PBEsol run on Si: silicon with 3 Si removed, in charge state −1, structure 0b1771 finished: E_rel (start = 0) = -0.26 eV